| crystal | method | remark | result |
|---|---|---|---|
| NaHoS₂(101̄4) on a ZnAl₂O₄(100) substrate | r²SCAN+rVV10 | - | shortest distance across 2.10 Å; interface dipole -2.10 eV |
| ScAl₃(110) on a NaAlF₄(010) substrate | r²SCAN+rVV10 with HSE06 band edges | this method failed a lab check: a barrier's change between two metals on one substrate | electron barrier 1.75 eV; hole barrier 7.55 eV |
| Si₃Ge(110) [diamond structure (100)]/BaO₂(001) | r²SCAN+rVV10 with HSE06 band edges | - | valence offset (film less substrate) 0.759 eV; conduction offset (film less substrate) -2.27 eV |
| amorphous ZrO₂/RuTi interface | DFT-r2SCAN | a learned potential made the glass | work function of the parted electrode 3.76 eV; unrelaxed work of separation 3.47 J/m² |
| YAs on BP(110) | r²SCAN with HSE06 band edges | this method failed a lab check: a barrier's change between two contacts on one III–V crystal; this method failed a lab check: a barrier's change between two nitrides or other such compounds on Si or Ge | electron barrier 1.29 eV; hole barrier 0.657 eV |
| P21/m Bi2In4S9(001) on F-43m TbNiSb(110) | r²SCAN+rVV10 | - | work of separation 1.42 J/m²; shortest distance across 2.27 Å; interface dipole 1.08 eV |
| Ta₂N(101̄0) on a GaP(110) substrate | r²SCAN+rVV10 with HSE06 band edges | this method failed a lab check: a barrier's change between two metals on one substrate | electron barrier 1.09 eV; hole barrier 1.12 eV |
| BeTe(110)/AlGaN₂(100) [wurtzite (11-20)] | r²SCAN+rVV10 with HSE06 band edges | - | valence offset (film less substrate) 1.73 eV; conduction offset (film less substrate) -0.279 eV |
| SrZn₂P₂(101̄1)/Ge(100), coincidence cell 2 | r²SCAN+rVV10 with HSE06 band edges | - | valence offset (film less substrate) -0.283 eV; conduction offset (film less substrate) 0.491 eV |
| SnSb₂Te₄(0001)/BaMg₂Sb₂(0001) | r²SCAN+rVV10 with HSE06 band edges | - | valence offset (film less substrate) -0.352 eV; conduction offset (film less substrate) -1.30 eV |
| Hf(0001) on a LiO(0001) substrate | r²SCAN+rVV10 with HSE06 band edges | this method failed a lab check: a barrier's change between two metals on one substrate | electron barrier 3.31 eV; hole barrier 1.05 eV |
| Fm-3m SrTe(100) on F-43m CdTe(100) | r²SCAN+rVV10 | - | work of separation 0.607 J/m²; shortest distance across 3.19 Å; interface dipole -1.17 eV |
| P-3m1 CaCd2P2(0001) on R-3 ZnGeO3(0001) | r²SCAN+rVV10 | - | work of separation 1.03 J/m²; shortest distance across 2.42 Å; interface dipole -0.599 eV |
| Fm-3m NbN(100) on Pnma NiSi(111) | r²SCAN+rVV10 | - | work of separation 2.48 J/m²; shortest distance across 1.90 Å; contact potential -1.43 eV |
| P6/mmm YCu5(10-10) on Pmn21 Cu3PSe4(010) | r²SCAN+rVV10 | - | shortest distance across 2.29 Å; interface dipole -1.40 eV |
| cubic GeTe(111)/ZnCl₂(100), coincidence cell 2 | r²SCAN+rVV10 with HSE06 band edges | - | valence offset (film less substrate) 2.91 eV; conduction offset (film less substrate) -2.38 eV |